Task: estimate the HSE06 on r2SCAN geometries result for Ge-doped InAlP2 (P-4m2, 1.4×10²¹ cm⁻³, 12.5% of Al sites substituted) (ordered alloy, periodic array of neutral dopants, at the undoped r2SCAN lattice, no spin-orbit coupling) (remark: not checked against measurements).
Answer: Ge-projected weight of the conduction-band edge 4.7 % and minority-minus-majority spin splitting of the conduction band minimum (CBM) 0.041 eV